First-principles data

r2SCAN+rVV10 gives a Mo atom (in F5Mo; bonded to 5 F, and to Pt of the surface) of the adsorbed product of the step MoF6 → MoF5* + F* on adsorbate-free Pt (111) facet (coverage 0.94 per nm²) (remark: the program warned about the relaxation's electronic state; the product may have lower forms) a shortest Mo-F bond distance of 1.84 angstrom, a d_max(Mo–F) of 1.88 angstrom, a bond length between adsorbate Mo and surface Pt of 2.46 angstrom and a height relative to the topmost heavy atom of the surface before adsorption of 2.7 angstrom.